First-principles data

Q: What does PET-OMAD-S (machine-learned potential) give for the marcasite-type RuN2 (001) surface (film thickness 5.3 Å)?
A: The surface energy is 1.78 J/m².

Task: estimate the r2SCAN+D3(BJ)-ATM result for the monoclinic Y2Zr2O7 (010) surface in C2/m, No. 12 (film thickness 4.7 Å).
Answer: computed band gap 3.85 eV

Q: What does DFT-r2SCAN give for tetragonal ZnCd4Se4S in I-4, No. 82?
A: The volume is 26.9 Å³ per atom.

Q: What does DFT-HSE06 give for a neutral O vacancy in Sc8C3O in R-3m (48-atom cell)?
A: The density of states within about 0.4 eV of the Fermi level is 0.467 states/eV per atom.

Q: What does DFT-r2SCAN give for a (111)-oriented slab of Ti6In2N (roughly 10 angstroms thick, using the ordered phase's crystallographic axes, outermost indium atoms replaced by iron) (remark: doubtful)?
A: The net moment is 0.00 μB per atom.

Q: What does HISS give for orthorhombic HgZn2SSe2 in Imm2, No. 44?
A: The mean electron mass is 0.13 electron masses.

Task: estimate the DFT-r2SCAN result for a (11-20)-oriented slab of PtPdNi2 (thickness: approx. 8 Å).
Answer: density of states within about 0.2 eV of the Fermi level 0.698 states/eV per atom, spin polarisation near the Fermi level -53.13 % and largest spin moment on one atom 1.182 μB

Task: estimate the DFT-r2SCAN result for Cl_Se in tetragonal Nb5Se4 in I4/m, No. 87 (1 of 12 replaced).
Answer: lattice constant a 9.948 Å, lattice constant c 3.431 Å, mean distance from the doped site to its 6 nearest neighbours 2.942 Å and change in volume per atom -0.456 %

Q: What does DFT-r2SCAN give for the (10-10) surface of PtAgBi2 in P-3m1 (7.7 Å film)?
A: The surface energy is 0.59 J/m².

Q: What does DFT-r2SCAN give for the tetragonal Y4AgZn (110) surface in P4/mmm, No. 123 (film thickness 7.5 Å)?
A: The surface energy is 0.99 J/m².

Task: estimate the DFT-r2SCAN result for Ni_Pt in cubic V7Pt in Im-3m, No. 229 (1 of 4 replaced).
Answer: substitution energy 1.61 eV

Task: estimate the DFT-r2SCAN result for F substituting for O (site 2 of 4) in CaMnGe2O7 in C2 (1 in 21).
Answer: net spin moment of the cell 10 μB and largest spin moment on one atom 3.400 μB

Q: What does DFT-r2SCAN give for a neutral Ti vacancy (site 3 of 3) in Ti5TaAl2C4 in P-3m1 (48-atom cell, from the pure elements)?
A: The defect formation energy is 7.68 eV.

Task: estimate the MGGAC result for a 2D slab of monoclinic CoI3 in C2/m, No. 12 (3L).
Answer: electron affinity 4.79 eV

Task: estimate the DFT-r2SCAN result for the (010) surface of Ta2W4Mo in Cm (4.5 Å film).
Answer: surface energy 3.21 J/m²

Q: What does HSE06+D3 give for a 2D slab of monoclinic RhTeBr in C2/m, No. 12 (2L)?
A: The computed smallest direct gap is 1.884 eV.